Computed values

rev-vdW-DF2 gives F–Si bond cleavage in adsorbed SiF on Ru(0001), leaving F* and Si* (remark: this method missed its lab check) a reaction barrier measured from the adsorbed reactant of 1.72 eV. ωB97M-V//ωB97X-D3(BJ) gives gaseous GaH(OtBu)⁻ (anion of: (tert-butoxo)hydridogallium) a ground state multiplicity M of 1. HSE06-D3(BJ)//r2SCAN+rVV10 predicts that the reaction O-H* + Mo(NtBu)2(NMe2)2 → O-Mo(NtBu)2(NMe2)* + HNMe2 (Mo(NtBu)2(NMe2)2 = bis(tert-butylimido)bis(dimethylamido)molybdenum) at a full inhibitor layer of aniline (bound by aniline + OH* → C6H6N* + H2O; 4.5 per nm²), less one molecule per cell, on amorphous Al2O3 with 7.2 OH per nm² (1.11 nm² cell) (remark: not checked against measurements; from a constrained structure, not a true saddle; one patch of a glass that a learned potential made; the slab has a lower form) has a ΔETS (vs. separated reactants) of 5.70 eV and a ΔETS, inhibited minus uninhibited surface, each at its best site of 6.91 eV. r2SCAN+rVV10 predicts that an epitaxial Ni film lattice-matched in plane to bare cubic TaN(100) (2 monolayers) (remark: includes a change of the substrate itself; a soft, vacancy-free slab, unlike the real crystal; the slab's layers can slide, which moves energies by 0.2 eV) has a work function (WF) of 4.42 eV, a shortest interfacial bond length to substrate N of 1.99 Å, a first-layer Bader charge per atom of -0.19 e, an unsigned Hirshfeld spin moment per atom in the outermost layer of 0.97 μB and a top-layer εd relative to EF of -1.68 eV. ωB97M-V//ωB97X-D3(BJ) gives gaseous Zn(OH)(hfac) (name: (hexafluoroacetylacetonato)(hydroxo)zinc) a C 2p character of the excess-electron orbital in the relaxed anion of 62 %, an O 2p character of the excess-electron orbital in the relaxed anion of 28 %, a F 2p character of the excess-electron orbital in the relaxed anion of 5 %, a residual weight of the relaxed anion's extra-electron orbital after projecting out the occupied free-atom shells of 4 % and an rms radius of the added electron's orbital at the anion equilibrium geometry of 2.0 Å. PBEsol ΔSCF on r2SCAN+rVV10 geometries gives a surface O atom (bonded to Si, and to Si of the adsorbate; accepting an H bond from N; level with the adsorbate-free surface's top heavy atom) beside the adsorbed product of the step O-H* + SiMe3(NMe2) → O-SiMe3* + HNMe2 on Si3N4(0001) (β phase, OH: 6.0 nm⁻², NH: 6.0 nm⁻²) (coverage 0.67 per nm²) (remark: its lab check passed, but had no case like this; the surface is metastable, as it has a lower form; the product may have lower forms) an O 1s BE (vs. E_vac of the adsorbate-free surface, one-point calibration to experiment) of 537.31 eV. HSE06 + Boltzmann transport with a constant mean free path gives Ge2Ni3Sr [P63/mmc, #194] (r2SCAN structure) (remark: not checked against measurements) a Δρ⊥/ρ0 (orbital, averaged over three axes, Bλ = 100 T·nm) of 2.3 %, a Δρ⊥/ρ0 (orbital, averaged over three axes, Bλ = 1000 T·nm) of 46 %, a longitudinal Lorentz-force magnetoresistance Δρ/ρ0 (three-axis mean, B × mean free path = 100 T nm) of 1.5 % and a longitudinal Lorentz-force magnetoresistance Δρ/ρ0 (three-axis mean, B × mean free path = 1000 T nm) of 10 %. a collision-limit estimate on CCSD(T)//PBE0-D3(BJ) predicts that the gas-phase reaction AlMeCl2(AsH3) → AlMeCl2 + AsH3 (remark: not checked against measurements; at the collision or kT/h limit) has a log10 of the upper limit to the high-pressure-limit rate constant (s⁻¹) at 400 °C of 13.1. r2SCAN+rVV10 predicts that the reaction CH3* + H* → CH4(g) (recombinative desorption) at the two atoms of one dimer (Si-CH3 and Ge-H) on Si(001)-(2×1):H surface, apart from the reacting sites (2.36 nm² cell) (remark: other bonds change too; the surface rearranged as it relaxed) has a transition-state interatomic distance of the C–H bond made in the reaction of 1.42 Å, a d(Si–C) at the TS (bond cleaved) of 2.11 Å, a d(Ge–H) at the TS (bond cleaved) of 2.02 Å and a lower-bound estimate of the transition structure's imaginary frequency of 1201 cm⁻¹. transition-state theory on r2SCAN+rVV10 gives the reaction MoCl5 → MoCl4* + Cl* at a full inhibitor layer of 1-hexyne (bound by BuCCH → C6H9* + ½ H2; 5.6 per nm²), less one molecule per cell, on bare TiN(100) (1.78 nm² cell, gas at 10 Pa) (remark: not checked against measurements; from a constrained structure, not a true saddle; other bonds change too; the adsorbed precursor is ionized, so this holds only at about one per cell; the inhibitors move aside, over an unknown barrier; the top may be a constrained point on the way into the layer; with estimated vibrations) a log10 of the net rate per site in s⁻¹ at 250 °C, ignoring competing reactions of 4.1, a log10 of the net rate per site in s⁻¹ at 400 °C, ignoring competing reactions of 4.1 and a log10 of the net rate per site in s⁻¹ at 550 °C, ignoring competing reactions of 4.0. transition-state theory on r2SCAN-D4//PBE0-D3(BJ) gives the gas-phase reaction TiCl4 + SiH4 → TiHCl3 + SiH3Cl (remark: not checked against measurements) a log10 of the rate per molecule in s⁻¹ at a co-reactant partial pressure of 100 Pa and 200 °C of -9.7, a log10 of the rate per molecule in s⁻¹ at a co-reactant partial pressure of 100 Pa and 300 °C of -7.3 and a log10 of the rate per molecule in s⁻¹ at a co-reactant partial pressure of 100 Pa and 400 °C of -5.6. ωB97M-V//ωB97X-D3(BJ) predicts that gaseous ZnCl2(NMe3) (name: dichloro(trimethylamine)zinc) (remark: not checked against measurements) has an ionisation energy (vertical) of 10.19 eV, an adiabatic IP (cation fragments into a weakly bound complex) of 8.49 eV, an AEA of 0.45 eV and a VDE of the anion of 1.62 eV. PBEsol + Boltzmann transport with a constant mean free path gives alpha-Zr [P63/mmc] (r2SCAN structure) (remark: the same calculation in r2SCAN missed its lab check) an apparent carrier concentration from the magnitude of the mean Hall coefficient at 295 K of 3.30 ×10²² cm⁻³ and a Hall mobility μH at 295 K per nanometer of mean free path of 1.40 cm² V⁻¹ s⁻¹. ωB97M-V//ωB97X-D3(BJ) gives the gas-phase ion-pair formation e⁻ + AlH2(AsH3) → AlH(AsH3)⁺ + H⁻ + e⁻ (remark: not checked against measurements) a thermodynamic threshold energy at 0 K of 8.51 eV. r2SCAN with HSE06 band edges predicts that In on Cd's site in zinc-blende CdS [F-43m] (in the growth that favours it most, with chemical potentials relative to the elements of 0 eV for In and -0.21 eV for Cd) (remark: not checked against measurements) has a formation energy E_f of the defect with charge +1 for a Fermi level at the top of the valence band of -1.70 eV and a formation energy for EF in the middle of the band gap of -0.65 eV. HSE06 on r2SCAN geometries gives an In atom (neighbours O at 2.07, 2.13, 2.26 and 2.29 Å; nearest metal Zn at 2.93 Å; 1.61 Å from the defect) with the most spin in its sphere at an O vacancy (charge +1; the missing O was bonded to 3 In and 1 Ga; nearest metals In at 1.6 Å, Ga at 2.0 Å, In at 2.5 Å, In at 2.7 Å and Zn at 3.3 Å) in amorphous 3:2:1 indium-gallium-zinc oxide (remark: not checked against measurements; a learned potential made the glass; it may ionize in a larger cell; this method's Ga and In couplings were 30 to 70% too small in two measured radicals; the isotropic part lacks core polarization; this form is never the stable one in HSE06) an isotropic part of the ¹¹⁵In hyperfine tensor of 3323 MHz, a principal hyperfine parameter Aii of ¹¹⁵In (smallest in magnitude) of 3295 MHz, an intermediate-magnitude principal value of the ¹¹⁵In hyperfine tensor of 3297 MHz and a principal hyperfine parameter Aii of ¹¹⁵In (largest in magnitude) of 3379 MHz.